compound & space group & case & theory & result \\
\hline
ordered Ta$_{1.5}$Nb$_{0.5}$O$_{5}$ & Amm2, No. 38 & under biaxial strain of -3.6% in the (001) plane & DFT-PBEsol & energy relative to the unstrained structure 23.75 meV/atom; avg. in-plane stress (+ = tension) -6.053 GPa \\
pyrochlore cadmium pyroantimonate & - & uniaxially strained by +3% along [001] & SCAN & computed E$_{g}$ (direct) 0.945 eV \\
LiAgB2Si2 & P-3m1 & on the lattice of LiCuB2Si2 & TPSS & density of states within about 0.2 eV of the Fermi energy 0.139 states/eV per atom \\
Co2 Cu1 Ta1 & P4/mmm, No. 123 & fixed TiTaCo$_{2}$ cell & revPBE & density of states within about 0.2 eV of the Fermi energy 1.170 states/eV per atom; average electron speed at the Fermi level 2.618 10⁵ m/s; max. atomic spin moment m$_{s}$ 0.000 μB \\